DFT results

Q: What does strained cells' levels (r²SCAN, without spin-orbit coupling) give for Ruddlesden–Popper Ba3Sn2O7?
A: The conduction-band deformation potential is 7.0 eV.

Q: What does r²SCAN+rVV10 give for Li3HoP2 (space group P-3m1, trigonal) (remark: 4f moments left out)?
A: The magnetic moment per atom is 0.00 μB/atom.